[r²SCAN] half-Heusler ScPtSb (F-43m, no. 216): Bader charge on Pt = -1.59 e